| compound | system | functional | remark | initial-state zinc 1s core-electron binding energy minus its mean value in the film without defects [eV] | change in the atom's initial-state Zn 1s binding energy on introducing the defect [eV] |
|---|---|---|---|---|---|
| amorphous InGaZnO4 (cooled at 270 K/ps) | Zn atom (bonded to 4 O; 3.61 Å from the defect) at an O vacancy holding one H (charge -1; as H on metal; the missing O was bonded to 1 In and 3 Zn; nearest metals In at 1.6 Å, In at 1.8 Å, Zn at 2.0 Å, Zn at 3.6 Å and In at 3.9 Å) | r2SCAN | not checked against measurements; a learned potential made the glass; metals trap two of the electrons, and in HSE06 such forms are almost never as stable as charge +1; includes a lasting rearrangement of the glass; without the cell's charged background, about 0.2 eV higher per unit of positive charge; with the core hole its sign may differ | -0.39 | -0.34 |